[PBEsol] Al6PAs3Sb2 (P3m1): volume = 24 Å³ per atom
[r2SCAN] ScIn5N6 (P-4m2): volume = 15 Å³ per atom
[LDA] BaCaS2 (R-3m): volume = 26 Å³ per atom
[HSE06] Ta3In (P63/mmc): volume = 19 Å³ per atom
[mBEEF] Hf2SnN (R-3m): volume = 16 Å³ per atom
[WC] Sn5C (P3m1): volume = 28 Å³ per atom
[PBEsol] Li2NaBrI2 (I4/mmm): volume = 26 Å³ per atom
[PBEsol] Co4FeZr (F-43m): volume = 12 Å³ per atom